Within r²SCAN, NaTlSe (Pnma, No. 62) is found to have a ρ of 6.22 g/cm3 and an E_coh of 2.73 eV atom⁻¹.